First-principles data

A surface Si atom (bonded to 3 N, and to O of the adsorbate; 0.3 Å below the adsorbate-free surface's top heavy atom; Si-N 1.70 to 1.76 Å, Si-adsorbate O 1.77 Å) beside intact adsorbed CO2 on bare (0001)-oriented β-Si3N4 surface (at a coverage of 0.67/nm²) was studied in HSE06 ΔSCF on r²SCAN+rVV10 geometries (remark: its lab check passed, but had no case like this; the surface is metastable, as it has a lower form), where its Si 2p3/2 core-level binding energy (CLBE, from the surface's pre-adsorption vacuum level, aligned to one measured peak) equals 108.73 eV and its Si 2p3/2 binding energy shift relative to the substrate peak equals 1.92 eV.